Computed values

[r2SCAN] AuCo₂Zr₂ [P4/mbm, no. 127], (100) surface plane, 10.4-Å-thick slab: density of states within about 0.2 eV of the Fermi energy = 1.039 states/eV per atom
[HSEsol] Ni₄Co₄Mn, (100) thin film, film thickness ~11 Å, plane indexed on the ordered lattice, Pd replacing the outermost Ni atoms: density of states within about 0.2 eV of the Fermi energy = 0.208 states/eV per atom, spin polarization near EF = 0.00 %, highest spin moment of any atom = 4.023 Bohr magnetons
[r2SCAN] AlIr₂NbCa [I4̄m2, no. 119], (100) surface plane, 8.3-Å-thick slab: density of states within about 0.2 eV of the Fermi energy = 0.732 states/eV per atom
[r2SCAN] NbTiO₄, (110) thin film, t_film ≈ 7 Å, surface ∥ parent {100}_tet: density of states within about 0.2 eV of the Fermi energy = 0.275 states/eV per atom
[HSE06] Ni₃Fe₂Mn [P4/mmm, no. 123], (101) surface plane, 7.2-Å-thick slab: density of states within about 0.2 eV of the Fermi energy = 0.340 states/eV per atom, spin polarization near EF = -34.87 %, highest spin moment of any atom = 4.041 Bohr magnetons
[PBEsol] SnZnRh₄Sc₂ [R3̄m, no. 166], (101̄0) surface plane, 5.1-Å-thick slab: density of states within about 0.2 eV of the Fermi energy = 0.558 states/eV per atom
[r2SCAN] RhMnTiHf [P4mm, no. 99]: density of states within about 0.2 eV of the Fermi energy = 0.226 states/eV per atom, mean magnitude of the group velocity on the Fermi surface = 3.951 10⁵ m/s
[r2SCAN] In₂Ir₂La [I4/mmm, no. 139], (100) surface plane, 4.3-Å-thick slab: density of states within about 0.2 eV of the Fermi energy = 0.488 states/eV per atom
[PBEsol] InCuLu [P6̄2m, no. 189], (101̄0) surface plane, 6.3-Å-thick slab: density of states within about 0.2 eV of the Fermi energy = 0.879 states/eV per atom
[r²SCAN+SOC] CuPd₂Ta [I4/mmm, no. 139]: density of states within about 0.2 eV of the Fermi energy = 0.471 states/eV per atom, mean magnitude of the group velocity on the Fermi surface = 2.643 10⁵ m/s
[r²SCAN-L] AlGaTa₄C₂ [P6̄m2, no. 187]: density of states within about 0.2 eV of the Fermi energy = 0.345 states/eV per atom
[HSE12s+SOC] Heusler AlNi₂Hf, (110) surface plane, 8.5-Å-thick slab: density of states within about 0.2 eV of the Fermi energy = 0.421 states/eV per atom
[PBEsol] HfNbIn [I4mm], (110) surface, 17.5 Å film: density of states within about 0.2 eV of the Fermi energy = 1.303 states/eV per atom
[HISS] AgCu4Al2 [I4/mmm], (100) surface, 7.5 Å film: density of states within about 0.2 eV of the Fermi energy = 0.297 states/eV per atom
[LDA] tetragonal YC₂, (001) surface plane, 12.3-Å-thick slab: density of states within about 0.2 eV of the Fermi energy = 0.298 states/eV per atom
[HSE06] InIrNb [P6̄2m, no. 189], (101̄0) surface plane, 20.0-Å-thick slab: density of states within about 0.2 eV of the Fermi energy = 0.374 states/eV per atom
[optB88-vdW] ZrTe₂ [C2/m, no. 12], (010) surface plane, 11.6-Å-thick slab: density of states within about 0.2 eV of the Fermi energy = 0.316 states/eV per atom
[PBEsol] RuCoNi [C2/m], (100) surface, 20.9 Å film: density of states within about 0.2 eV of the Fermi energy = 1.397 states/eV per atom, spin polarization near EF = -5.35 %, highest spin moment of any atom = 1.214 Bohr magnetons
[PBEsol] Mn₅Si [P4/mmm, no. 123], (110) surface plane, 5.8-Å-thick slab (remark: doubtful): density of states within about 0.2 eV of the Fermi energy = 1.107 states/eV per atom, spin polarization near EF = 22.84 %, highest spin moment of any atom = 3.550 Bohr magnetons
[r²SCAN+SOC] Sc2Pt3Sn [P-3m1], (10-10) surface, 8.0 Å film: density of states within about 0.2 eV of the Fermi energy = 0.514 states/eV per atom
[LDA] CoMoVTi [F4̄3m, no. 216], (110) surface plane, 6.3-Å-thick slab: density of states within about 0.2 eV of the Fermi energy = 1.159 states/eV per atom
[optB88-vdW] Ir₄Sc₅Mg [P4/mmm, no. 123], (110) surface plane, 4.4-Å-thick slab (remark: doubtful): density of states within about 0.2 eV of the Fermi energy = 0.703 states/eV per atom
[r2SCAN] Co₂CaP₂ [P4/nmm, no. 129], (100) surface plane, 15.4-Å-thick slab: density of states within about 0.2 eV of the Fermi energy = 0.580 states/eV per atom
[PBEsol] Al₃CoRh₂ [P4/mmm, no. 123], (101) surface plane, 11.1-Å-thick slab: density of states within about 0.2 eV of the Fermi energy = 0.359 states/eV per atom, highest spin moment of any atom = 0.000 Bohr magnetons